A surface Ge atom (bonded to 3 Ge, and to Zn of the adsorbate; 0.4 Å below the adsorbate-free surface's top heavy atom; one of 2 alike) beside the adsorbed product of the step ZnEt* → Zn* + Et* (earlier: ZnEt2 dissociates at its bond to Et) on clean Ge(100)-p(2×2) surface with asymmetric dimers (surface coverage 0.78 nm⁻²) was studied in r2SCAN+rVV10 (remark: the product may have lower forms), where its length of the shortest germanium–germanium bond equals 2.46 angstrom, its longest Ge–Ge bond equals 2.63 angstrom and its germanium–zinc bond distance to the adsorbate equals 2.51 angstrom.